DFT results

compound, space group, method, result
Co3Ta2TiSi2P, #44, r2SCAN+rVV10, density 8.82 g/cm³; energy above competing phases 125 meV/atom; cohesive energy 6.22 eV/atom
Hg3Ba6Ra3Na5KAs6S6, #157, DFT-r2SCAN, density 4.92 g/cm³; cohesive energy 3.33 eV/atom